Calculated properties

Task: estimate the DFT-r2SCAN result for the (Al_La + Ge_La) complex in hexagonal La2O3 (charge-state-specific ground-state geometry) (remark: depends on the cell's size; its two charges lie on unlike sites or axes; not checked against measurements).
Answer: pressure coefficient of the (-1/-3) charge transition level with respect to the valence band edge 55 meV/GPa and pressure derivative of the (-1/-3) level depth below the conduction-band minimum -53 meV/GPa